{"compound": "AlIn2AsS3", "space_group": "Cm", "method": "r2SCAN+rVV10", "bulk modulus K [GPa]": 36}
{"compound": "MnTlF6", "space_group": "P-1", "method": "r2SCAN+U", "bulk modulus K [GPa]": 25}
{"compound": "Ba2PBr", "space_group": "R-3m", "method": "r2SCAN+rVV10", "bulk modulus K [GPa]": 31}
{"compound": "PtSe", "space_group": "P4_2/mmc", "method": "DFT-r2SCAN", "bulk modulus K [GPa]": 118}